Computed values

According to HSE06, the (10-10) face of Mg6PtAg2 [P-3m1] (12.2 Å thick layer) has a workfunction of 3.74 eV.